Computed values

ordered HfSn0.5Ge0.5O4 in Immm, neutral vacancy on the O sublattice (next to 2 Hf and 1 Sn), 36-atom supercell
functional: r²SCAN
average outward movement of the atoms coordinating the defect site: -0.073 Å
greatest distance moved by any host atom: 0.537 Å

Cu3AgBr4 in P-42m, neutral Cu-on-Ag antisite, under -2% of biaxial strain in the (001) plane (on the ordered crystal's own axes), 32-atom cell
functional: GGA-PBE
average outward movement of the atoms coordinating the defect site: -0.198 Å
greatest distance moved by any host atom: 0.198 Å

ordered Mg3Sb0.5P0.5As in Fmm2
functional: PET-OMat-S (machine-learned potential)
transverse acoustic velocity vT in polycrystalline form: 2.958 km/s
Debye temperature from elastic constants: 334.6 K

ordered BiSb0.5As0.5 in Pm
functional: GGA-PBEsol
excess enthalpy over a mechanical mixture of R3m BiSb and R3m BiAs: 25.56 meV atom⁻¹

ordered Pt2Ge0.5Si0.5 in C2/m, substitutional Ga on the Si site, sublattice concentration 1/4
functional: revPBE
remark: doubtful: it includes the strain energy of another functional's geometry
ΔE_sub: 0.68 eV

ordered Ge1.5Si1.5N4 in Pm
functional: HSE06@PBE
calculated largest spacing between adjacent energy levels near the Fermi level: 4.834 eV
calculated energy of the lowest unoccupied state relative to the highest occupied state: 4.834 eV

Zn3SSeTe in P3m1, neutral Te-on-Se antisite, 24-atom supercell
functional: GGA-PBEsol
average outward movement of the atoms coordinating the defect site: 0.118 Å
greatest distance moved by any host atom: 0.187 Å

anti-NiAs-type niobium nitride, (10-10) surface plane, 10.3 Å thin film
functional: AM05
remark: doubtful: it includes the strain energy of another functional's geometry
surface energy: 2.48 J/m²

InAlAsBi in Pmm2, neutral Bi-on-Al antisite, 32-atom cell, from the pure elements
functional: vdW-DF-cx
remark: doubtful: it includes the strain energy of another functional's geometry
defect formation energy: 1.42 eV

Si2GeO6 in C2
functional: GGA-PBE
average distance d_avg from Si to the 4 nearest atoms: 1.632 Å
average distance d_avg from Ge to the 4 nearest atoms: 1.755 Å

ordered SnS1.5Se0.5 in P3m1, substitutional vanadium on the Sn site (next to 3 S and 3 Se), sublattice concentration 1/8
functional: PBE+D3(BJ)
remark: doubtful: the moment doesn't fit the electron count, so bands are partly filled on this k-mesh
net spin magnetic moment per cell: 0.880 Bohr magnetons
largest single-site spin moment (m_max): 0.815 Bohr magnetons

hafnium oxide (HfO2), film, in (100) orientation,, ~8 Å thick
functional: GGA-PBEsol
a: 5.025 Å
unit-cell parameter b: 5.046 Å
mean NN distance: 1.990 Å
height difference Δz between the highest and lowest atoms: 7.238 Å

ordered Cd0.25Hg0.25Zn0.5S in P3m1
functional: Stillinger-Weber (force field)
softest optical mode frequency at q = 0 (negative if unstable): 45.48 1/cm

Ga2AlAsSb2, film, in (010) orientation,, approximately 9 Å in thickness, {100}-oriented with respect to the parent tetragonal axes
functional: GGA-PBE
calculated min. direct gap: 0.771 eV

PbSb2O6-type calcium metaantimonate in P-31m
functional: GGA-PBEsol
E_f: -1.97 eV/atom

layered LiTiO2, substitutional Bi on the Ti site, doped with 25% bismuth
functional: GGA-PBEsol
a: 3.066 Å
lattice parameter c: 14.86 Å
⟨d⟩ from the doped site to its 6 NNs: 2.282 Å
per-atom volume change ΔV/V0: 13.86 %